Q: What does HSE06 give for the (010) face of Au2GaTe3 (Cc, no. 9) (film 6.6 angstroms in thickness)?
A: The work function is 5.48 eV.

Task: estimate the TM result for the (010) surface of Ca2N2S (C2/c) (7.7 Å film).
Answer: work function 2.86 eV

Task: estimate the HSE06 result for a (110) film of TiRuRhZn (about 9 Å thick).
Answer: work function 4.56 eV

Q: What does PBEsol give for the (100) face of FrK2CrO4 (I-42m, no. 121) (film 9.6 angstroms in thickness) (remark: doubtful: the cell isn't fully relaxed)?
A: The work function is 2.41 eV.